DFT results

compound  space group  functional  remark  magnetization M [μ_B/atom]
Bi1 O2 Se1  Cm, monoclinic  r2SCAN+rVV10  -  0.00
Ac1 Co1 O3  C2/c, monoclinic  r2SCAN+U  -  0.00
Co6InN3  Cm  r2SCAN meta-GGA  the magnetic order is undecided  0.03
Cd1 In2 Sb4 Sn1  I4̄2m, tetragonal  r2SCAN+rVV10  -  0.00
Ce2 Se4 Sr1  I4̄2d, tetragonal  r2SCAN meta-GGA  the magnetic order is undecided  0.00
Al1 N3 Ti2  Cmcm, orthorhombic  r2SCAN meta-GGA  -  0.00
O2 Sr1 Y1  P2/m, monoclinic  r2SCAN meta-GGA  -  0.08
O6 Sc2 Si1 Sr1  Pnma, orthorhombic  r2SCAN meta-GGA  -  0.00